First-principles data

1. breakdown of COH already adsorbed on iridium (100) into OH* and adsorbed C: harmonic transition-state theory on r2SCAN+rVV10//rev-vdW-DF2 (remark: the same calculation in rev-vdW-DF2 missed its lab check on barriers) lg(k_fwd/s⁻¹) at 200 °C -2.3, lg(k_fwd/s⁻¹) at 300 °C 0.2, lg(k_fwd/s⁻¹) at 400 °C 2.0, log₁₀(k_−1/s⁻¹), reverse step, per site with θ = 1 for each reacting adsorbate, T = 300 °C -1.8
2. the reaction CH3OH* → CH2OH* + H* on Ru(0001) precovered with 5.9 C2H5 per nm², 1.02 nm² cell: harmonic transition-state theory on optB88-vdW//rev-vdW-DF2 (remark: the same calculation in rev-vdW-DF2 missed its lab check on clean surfaces' barriers; the barrier may be too high, as the path starts above the reactants' lowest state) lg(k_fwd/s⁻¹) at 200 °C -0.1, lg(k_fwd/s⁻¹) at 300 °C 1.9, lg(k_fwd/s⁻¹) at 400 °C 3.4, log₁₀(k_−1/s⁻¹), reverse step, per site with θ = 1 for each reacting adsorbate, T = 300 °C 6.1, log₁₀ of the reaction probability per gas-surface collision at 300 °C, without blocking by the layer -10.4